compound	space group	system	method	remark	result
In2TlAl2Sb5	Imm2, no. 44	at 3 GPa	PET-OMat-S (machine-learned potential)	-	volume 32.1 Å³/atom
CdHfO3	R-3	-	DFT (r2SCAN)	-	lattice constant a 5.518 Å; lattice constant c 14.95 Å; density 8.567 g/cm³; mean distance to the nearest neighbour 2.081 Å
RuGe2	C2/m	at 20 GPa	DFT (r2SCAN)	without LO-TO splitting	highest zone-center phonon frequency 388 cm-1
IrPtSn4	P4/mmm, no. 123	-	DFT (r2SCAN)	-	formation energy -0.40 eV/atom
SrCaAu2Ga2	P-3m1, no. 164	-	hybrid DFT (HSE06)	-	volume 23.6 Å³/atom
Ti2RuAl5	Cmmm, no. 65	-	DFT (PBEsol)	-	formation energy -0.47 eV/atom
Mg2Sc3TiC2Sn2	Fmmm, no. 69	-	DFT (LDA)	doubtful: it includes the strain energy of another functional's geometry	energy of mixing from MgSc2CSn and MgTi2CSn in the P4/mmm structure 9.091 meV/atom
Hf2ZrTiS8	Pm	-	HSE06+D3	-	density 4.685 g/cm³; mean distance to the nearest neighbour 2.489 Å; lattice constant a 6.190 Å; lattice constant b 3.577 Å; lattice constant c 12.21 Å; β of the conventional cell 99.49 °
HfCuSn	P6_3mc, no. 186	-	hybrid DFT (HSE06)	-	lowest optical phonon at the zone centre (negative if imaginary) 89.59 cm⁻¹
HfRuTe	F-43m, no. 216	-	PET-MAD-S 1.6 (machine-learned potential)	-	bulk modulus 143 GPa
ZrAgGe2	P4/nmm, no. 129	-	OFR2	doubtful	density of states within about 0.2 eV of the Fermi level 0.449 states/eV per atom
Ca4N2ClI	R-3m, no. 166	+1.2% biaxial strain in the (11-20) plane	SevenNet-l3i5 (machine-learned potential)	without LO-TO splitting	highest zone-center phonon frequency 398 cm-1